DFT results

[DFT-PBEsol] MnAl (Pm-3m), +1.6% biaxial strain in the (110) plane: density of states N(E) averaged over approximately E_F ± 0.2 eV = 1.046 states/eV per atom, avg. Fermi velocity v_F = 2.562 10⁵ m/s, spin polarisation of the electronic states near the Fermi level = -81.95 %, largest atomic spin magnetic moment = 1.848 μB, energy difference ΔE with respect to the unstrained lattice = 5.218 meV/atom, direction-averaged in-plane stress σ_ip (positive for tension) = 4.021 GPa; vs experiment: unstrained MnAl (τ, P4/mmm): ordered moment = 1.94 μB (for Mn)
[DFT-r2SCAN] InSH (P-6m2): density of states N(E) averaged over approximately E_F ± 0.2 eV = 0.264 states/eV per atom, avg. Fermi velocity v_F = 5.219 10⁵ m/s
[OFR2] Mo2TaW2N5 (P3m1): density of states N(E) averaged over approximately E_F ± 0.2 eV = 0.452 states/eV per atom
[DFT-PBEsol] Sc2TiN3 (Immm), lattice fixed to that of Sc2ZrN3: density of states N(E) averaged over approximately E_F ± 0.2 eV = 0.266 states/eV per atom
[r²SCAN+SOC] ordered Sn0.375Si0.125Ge0.5 (Cm): density of states N(E) averaged over approximately E_F ± 0.2 eV = 0.064 states/eV per atom
[SOGGA] Sr3MgN (Pm-3m): density of states N(E) averaged over approximately E_F ± 0.2 eV = 0.770 states/eV per atom, Hill shear modulus = 23.61 GPa, Young's modulus E in the Hill approximation = 58.02 GPa, elastic stiffness c11 = 66.07 GPa, elastic stiffness c12 = 20.41 GPa, elastic stiffness c44 = 24.15 GPa
[DFT-r2SCAN] Ta2Ti2GeSi (P4mm), shear strain of +1.5% between the [110] and [001] directions: density of states N(E) averaged over approximately E_F ± 0.2 eV = 0.516 states/eV per atom, energy difference ΔE with respect to the unstrained lattice = 0.857 meV/atom, shearing stress (τ) = 1.118 GPa
[LAK] YGaH6 (R-3m), (0001) biaxial strain, ε = +1%: density of states N(E) averaged over approximately E_F ± 0.2 eV = 0.051 states/eV per atom
[BEEF-vdW] Co2NiAl3 (C2/m), (001) biaxial strain, ε = -3%: density of states N(E) averaged over approximately E_F ± 0.2 eV = 0.447 states/eV per atom, energy difference ΔE with respect to the unstrained lattice = 18.04 meV/atom, direction-averaged in-plane stress σ_ip (positive for tension) = -8.068 GPa
[DFT-HSE06] ordered Nb0.5Ta0.5 (Cmmm), lattice fixed to that of NbMo: density of states N(E) averaged over approximately E_F ± 0.2 eV = 1.080 states/eV per atom, avg. Fermi velocity v_F = 6.620 10⁵ m/s
[optB86b-vdW] YZr2Ni2 (I4/mmm), lattice fixed to that of YTa2Ni2: density of states N(E) averaged over approximately E_F ± 0.2 eV = 1.232 states/eV per atom
[DFT (LDA)] V (vanadium metal) (Fddd): density of states N(E) averaged over approximately E_F ± 0.2 eV = 1.343 states/eV per atom, avg. Fermi velocity v_F = 3.936 10⁵ m/s
[HISS] rock-salt TiN (Fm-3m), -1.2% biaxial strain in the (111) plane: density of states N(E) averaged over approximately E_F ± 0.2 eV = 0.301 states/eV per atom, avg. Fermi velocity v_F = 9.784 10⁵ m/s, energy difference ΔE with respect to the unstrained lattice = 5.884 meV/atom, direction-averaged in-plane stress σ_ip (positive for tension) = -8.449 GPa
[DFT-r2SCAN] ZrAuZn (P6_3/mmc): density of states N(E) averaged over approximately E_F ± 0.2 eV = 0.451 states/eV per atom, isotropically averaged Drude plasma energy = 5.370 eV, basal-plane Drude plasma energy ħω_p = 3.590 eV, c-axis unscreened plasma energy = 7.794 eV, orientation-averaged ρλ product = 11.25 10⁻¹⁶ Ω m², basal-plane ρλ = 23.57 10⁻¹⁶ Ω m²
[revTPSS] ZrTa2Nb3 (P4/mmm): density of states N(E) averaged over approximately E_F ± 0.2 eV = 1.525 states/eV per atom
[DFT-HSE06] Ir2PtCuAl2 (C2): density of states N(E) averaged over approximately E_F ± 0.2 eV = 0.378 states/eV per atom
[OFR2] IrRu3 (Pmmm): density of states N(E) averaged over approximately E_F ± 0.2 eV = 0.952 states/eV per atom, avg. Fermi velocity v_F = 5.708 10⁵ m/s
[DFT-PBEsol] IrPt2Zn (P4/mmm): density of states N(E) averaged over approximately E_F ± 0.2 eV = 0.773 states/eV per atom, avg. Fermi velocity v_F = 4.468 10⁵ m/s, Hill shear modulus = 95.03 GPa, Young's modulus E in the Hill approximation = 254.6 GPa, elastic stiffness c11 = 330.5 GPa, elastic stiffness c12 = 249.3 GPa
[DFT-PBEsol] MgIrCuGa (F-43m): density of states N(E) averaged over approximately E_F ± 0.2 eV = 0.372 states/eV per atom, avg. Fermi velocity v_F = 7.861 10⁵ m/s, Hill shear modulus = 31.38 GPa, Young's modulus E in the Hill approximation = 88.06 GPa, elastic stiffness c11 = 156.8 GPa, elastic stiffness c12 = 148.7 GPa
[DFT-r2SCAN] NbMo3CN (Imm2): density of states N(E) averaged over approximately E_F ± 0.2 eV = 0.387 states/eV per atom, isotropically averaged Drude plasma energy = 3.290 eV, orientation-averaged ρλ product = 18.94 10⁻¹⁶ Ω m²
[DFT-PBEsol] HfMoCu (P4/nmm): density of states N(E) averaged over approximately E_F ± 0.2 eV = 0.453 states/eV per atom, Hill shear modulus = 79.42 GPa, Young's modulus E in the Hill approximation = 207.8 GPa, elastic stiffness c11 = 290.5 GPa, elastic stiffness c12 = 129.2 GPa, elastic stiffness c13 = 124.7 GPa
[vdW-DF-cx] Zr2TaIr (P4_2/mmc): density of states N(E) averaged over approximately E_F ± 0.2 eV = 0.926 states/eV per atom
[DFT-PBEsol] V4Ni (C2/m), -3% biaxial strain in the (001) plane: density of states N(E) averaged over approximately E_F ± 0.2 eV = 1.269 states/eV per atom, energy difference ΔE with respect to the unstrained lattice = 17.67 meV/atom, direction-averaged in-plane stress σ_ip (positive for tension) = -6.346 GPa
[rev-vdW-DF2] MnP (Cmcm): density of states N(E) averaged over approximately E_F ± 0.2 eV = 0.763 states/eV per atom, avg. Fermi velocity v_F = 1.928 10⁵ m/s